r2SCAN+rVV10 run on ordered Cs₀.₅Rb₀.₅S (Pnma, #62) finished: mean Bader atomic volume of cesium = 40.2 Å3, mean Bader atomic volume of rubidium = 29.3 Å3, mean Bader atomic volume of sulfur = 35.3 Å3
r2SCAN meta-GGA run on Mg₂ScHf₃N₆ (C2/m, #12) finished: avg. Bader charge (Mg) = 1.72 e, avg. Bader charge (Sc) = 1.83 e, avg. Bader charge (Hf) = 2.28 e, avg. Bader charge (N) = -2.02 e
r2SCAN meta-GGA run on Zr₂AlSn (P2₁/m, #11) finished: optical reflectivity R at 450 nm = 43 %, optical reflectivity R at 550 nm = 48 %, optical reflectivity R at 633 nm = 49 %, optical reflectivity R at 650 nm = 49 %
r2SCAN meta-GGA run on Pd₄Cu₅Ge (P1̄, #2) finished: formation enthalpy = -0.2 eV atom⁻¹
r2SCAN meta-GGA run on Sc₂Pt₃Al₅ (Cmc2₁, #36) finished: d_NN(Pt–Al) = 2.48 angstrom, d_NN(Sc–Pt) = 2.71 angstrom, d_NN(Sc–Al) = 2.93 angstrom
r2SCAN meta-GGA run on Y₂Ni₄RhAs₃ (P4̄m2, #115) finished: cell volume per atom = 16 Å^3/atom
r2SCAN meta-GGA run on YCuZn₃ (Cmcm, #63) finished: mean Bader atomic volume of yttrium = 16.2 Å3, mean Bader atomic volume of copper = 17.9 Å3, mean Bader atomic volume of zinc = 17.2 Å3
r2SCAN+rVV10 run on Na5CeS4 (Immm) finished: electron effective mass = 14.00 mₑ
r2SCAN meta-GGA run on RhZn₂In (I4/mmm, #139) finished: optical reflectivity R at 450 nm = 50 %, optical reflectivity R at 550 nm = 49 %, optical reflectivity R at 633 nm = 47 %, optical reflectivity R at 650 nm = 47 %
r2SCAN meta-GGA run on Y₂Ni₄PdGa₃ (P4̄m2, #115) finished: mean Bader atomic volume of yttrium = 15.1 Å3, mean Bader atomic volume of nickel = 15.6 Å3, mean Bader atomic volume of palladium = 19.0 Å3, mean Bader atomic volume of gallium = 16.0 Å3
r2SCAN meta-GGA run on Sc₂Ni₃Pt₃ (Pmmm, #47) finished: bandgap calculated with spin–orbit coupling (SOC) = 0.00 eV
r2SCAN meta-GGA run on LaMgGeF (P4/nmm, #129) finished: bulk modulus B = 75 GPa
r2SCAN meta-GGA run on Sr₄MgFe₂O₆S₂ (P4̄m2, #115) finished: E(VB) − E(VB−1) in the spin channel of the valence-band maximum = 0.00 eV
HSE06 hybrid DFT run on pentahydrite (MgSO₄·5H₂O) finished: calculated lowest direct bandgap = 7.47 eV, bandgap calculated with spin–orbit coupling (SOC) = 7.42 eV
r2SCAN meta-GGA run on CrMnCo₂ (I4/mmm, #139) finished: ε″ (interband, 3 eV) = 20, ε″ (interband, 5 eV) = 7.2
HSE06 hybrid DFT run on beta-Pb₃V₂O₈ finished: calculated lowest direct bandgap = 4.18 eV, bandgap calculated with spin–orbit coupling (SOC) = 3.99 eV, calculated E_g^dir (with SOC) = 3.99 eV
HSE06 hybrid DFT run on Sc₃NpS₆ (P2₁/m, #11) finished: calculated energy gap = 0.9 eV
r2SCAN meta-GGA run on Li3NpHf2S6 (C2/m) finished: formation enthalpy = -1.7 eV atom⁻¹
r2SCAN meta-GGA run on Ce₃AgGeS₇ (P6₃, #173) finished: formation energy relative to the convex hull = 0.0 meV/atom, energy of cohesion = 4.97 eV atom⁻¹, ρ = 5.01 g/cm³
r2SCAN meta-GGA run on Ca₃Pt₄Al₄ (I4̄3m, #217) finished: total DOS at the Fermi energy calculated with SOC = 0.37 per eV per atom, SOC-corrected cohesive energy = 4.72 eV atom⁻¹
r2SCAN meta-GGA run on Y₂NiPd (P2₁/m, #11) finished: number of electrons in occupied 4d states per Y atom = 2.0, centre of gravity of the occupied Y 4d states with respect to the Fermi energy = -2.05 eV, number of electrons in occupied 3d states per Ni atom = 8.9, centre of gravity of the occupied Ni 3d states with respect to the Fermi energy = -1.74 eV, number of electrons in occupied 4d states per Pd atom = 9.3, centre of gravity of the occupied Pd 4d states with respect to the Fermi energy = -3.48 eV
r2SCAN+rVV10 run on La₆Sb₂TeS₃ (C2/m, #12) finished: mean Bader atomic volume of lanthanum = 23.7 Å3, mean Bader atomic volume of antimony = 41.8 Å3, mean Bader atomic volume of tellurium = 40.9 Å3, mean Bader atomic volume of sulfur = 29.6 Å3
r2SCAN+U run on MnV(P₂O₇)₂ (P1, #1) finished: stiffness matrix element C45 = 17.9 GPa, stiffness matrix element C46 = -3.5 GPa, stiffness matrix element C56 = 1.3 GPa
r2SCAN meta-GGA run on V₂Ru₃Si₂ (R3m, #160) finished: Fermi-level density of states = 0.031 per eV per atom
r2SCAN+rVV10 run on AgBi₃Se₅ (C2/m, #12) finished: energy separation between the two highest valence bands = 0.30 eV
r2SCAN meta-GGA run on Ti2Rh3Ir3 (Pmmm) finished: CIELAB lightness = 84, redness (a*) = -1, CIELAB yellow-blue coordinate b* = -2, C* = 2
r2SCAN meta-GGA run on Zn₂TaN₃ (Cmc2₁, #36) finished: stiffness matrix element C44 = 58.3 GPa, stiffness matrix element C55 = 55.9 GPa, stiffness matrix element C66 = 58.9 GPa
r2SCAN meta-GGA run on YPt₃O₆ (Cmmm, #65) finished: ε″ (interband, 0.5 eV) = 0.20, ε″ (interband, 0.75 eV) = 0.21, ε″ (interband, 1 eV) = 0.91, ε″ (interband, 1.25 eV) = 6.8, ε″ (interband, 1.5 eV) = 4.3, ε″ (interband, 2 eV) = 6.7
r2SCAN+rVV10 run on Rb₂TiCl₄F₂ (C2/m, #12) finished: formation energy relative to the convex hull = 19 meV/atom, energy of cohesion = 4.15 eV atom⁻¹, ρ = 3.00 g/cm³
r2SCAN meta-GGA run on Y₂Ag₂Ga₃ (Cmcm, #63) finished: ε″ (interband, 3 eV) = 11, ε″ (interband, 5 eV) = 9.1
r2SCAN shifted to the HSE06 gap run on AgNb(PO₄)₂ (C2/m, #12) finished: n(0) = 1.80, high-frequency dielectric constant ε_∞ = 3.24, 589 nm refractive index = 1.85, long-wavelength birefringence = 0.039, birefringence at 589 nm = 0.051, constringence = 19
r2SCAN shifted to the HSE06 gap run on PaFe4P12 (Im-3) finished: direct absorption coefficient at 589 nm = 2.1 per μm, limiting efficiency of a 0.5-micrometre-thick solar cell based on the direct absorption spectrum = 26.4 %